DFT results

Q: What does r2SCAN+rVV10 with HSE06 band edges give for monolayer MoS2 on Ru(10-10) (remark: this method failed a lab check: a barrier's change between two contacts, against spectra)?
A: The n-type Schottky barrier is 0.822 eV and the p-type Schottky barrier is 1.256 eV.

Task: estimate the r2SCAN with HSE06 band edges result for a LaH2 contact to 3C-SiC (110) (remark: this method failed its lab check).
Answer: n-type Schottky barrier 0.04 eV and p-type Schottky barrier 2.18 eV

Q: What does r2SCAN with HSE06 band edges give for ScB2 on Si(110) (remark: this method failed its lab check)?
A: The n-type Schottky barrier is 0.50 eV and the p-type Schottky barrier is 0.61 eV.

Q: What does r2SCAN with HSE06 band edges give for a ZrNi contact to 4H-SiC (0001) (remark: this method failed its lab check)?
A: The n-type Schottky barrier is 0.97 eV and the p-type Schottky barrier is 2.16 eV.

Q: What does r2SCAN+rVV10 with HSE06 band edges give for a CoPt (001) [P4/mmm]/CdSe (100) [F-43m] stack (remark: this method failed a lab check: a barrier's change between two metals on one substrate)?
A: The n-type Schottky barrier is 0.40 eV and the p-type Schottky barrier is 0.99 eV.

Q: What does r2SCAN+rVV10 with HSE06 band edges give for P-6m2 WN(10-12) on I-42d AgInS2(110) (remark: this method failed a lab check: a barrier's change between two metals on one substrate)?
A: The n-type Schottky barrier is -0.24 eV and the p-type Schottky barrier is 1.69 eV.

Task: estimate the r2SCAN with HSE06 band edges result for a PdCu contact to Ga2AsP (001) (remark: this method failed its lab check).
Answer: n-type Schottky barrier 1.07 eV and p-type Schottky barrier 0.73 eV

Task: estimate the DFT (r2SCAN) result for O interstitial at the NiSi2/Si interface with NiSi2(110) ∥ Si(110) (sheet concentration of 1.59×10¹⁴ atoms/cm²) (remark: an idealized interface; this method failed its lab check).
Answer: Φ_Bn 0.29 eV and p-type Schottky barrier height 0.49 eV

Q: What does r2SCAN with HSE06 band edges give for Rh2P on GaAs(001) (remark: this method failed its lab check)?
A: The n-type Schottky barrier is 0.55 eV and the p-type Schottky barrier is 0.68 eV.

Task: estimate the r2SCAN+rVV10 with HSE06 band edges result for R-3m Bi4Se3(0001) on Cmce Bi2TeO6(111) (remark: this method failed a lab check: a barrier's change between two metals on one substrate).
Answer: n-type Schottky barrier 0.44 eV and p-type Schottky barrier 2.52 eV

Q: What does r2SCAN with hybrid band edges give for a-Ga0.6Ge0.4O1.24N0.31 on top of GaN (remark: a learned potential made the glass; this method failed a lab check: barrier for electrons)?
A: The conduction-edge offset (Ga0.6Ge0.4O1.24N0.31 relative to GaN) is 0.527 eV.

Task: estimate the r2SCAN with HSE06 band edges result for CuAl on AlGaAs2(001) (remark: this method failed its lab check).
Answer: n-type Schottky barrier 0.80 eV and p-type Schottky barrier 0.94 eV